Simulation summary

[LDA] uncharged 180° domain wall in an NbOI2-type monolayer of NbOClBr (Cl above, Br below), started within a pair of chains, two walls per 4 cells (remark: not checked against measurements; the wall may be at a saddle, and functionals differ widely): domain wall formation energy (< 0 when stripe domains are lower in energy) = 0.10 meV/Å, domain-wall width from the steepest row-to-row gradient = 4.1 Å, maximum polar displacement within a domain as a fraction of the single-domain value = 0.94